DFT results

Pd$_2$PtTeS$_4$Se [P1]; r2SCAN+D3(BJ); mean Pd–neighbor distance (6 nearest neighbors) 2.473 Å